Computed values

r2SCAN+rVV10 run on Ba₆Bi₃F₈Sr (space group #123), (103) face finished: surface energy = 0.61 J/m2
DFT-r2SCAN run on Ge₂NdNi (space group #63), (110) face, NM calculation finished: surface energy = 1.22 J/m2